Simulation summary

compound  symmetry  functional  single-crystal elastic constant C33 [GPa]  single-crystal elastic constant C44 [GPa]  single-crystal elastic constant C66 [GPa]  measured
B2 TmCd  -  optB88-vdW  83.0  45.1  45.1  -
C (carbon)  #227  rev-vdW-DF2  1054  562  562  C44 575.8 GPa (diamond, single crystal, 298 K)
chalcopyrite-type zinc germanium phosphide  -  vdW-DF3-opt2  122  63.9  63.3  -
defect stannite HgIn2Te4  -  MS2  34.3  17.7  23.8  C33 44.7 GPa (defect stannite, single crystal, 77 K or room temperature, ultrasonic pulse superposition), C44 21.4 GPa (defect stannite, single crystal, 77 K or room temperature, ultrasonic pulse superposition), C66 24.1 GPa (defect stannite, single crystal, ultrasonic pulse superposition)
BeTe  F-43m  DFT-LDA  105  53.2  53.2  -
D03 Fe3Ga  -  optB88-vdW  186  128  128  -
Cr  Im-3m  r²SCAN+D3  324  111  111  C44 100.8 GPa (bcc, single crystal, 298 K, adiabatic)
B2 cesium bromide  -  BEEF-vdW  25.2  4.2  4.2  C44 7.5 GPa (CsCl structure, single crystal, 298 K, adiabatic, ultrasonic)